Simulation summary

compound  functional  spin moment of oxygen [Bohr magnetons]
CaC2-type potassium superoxide  revTPSS  0.30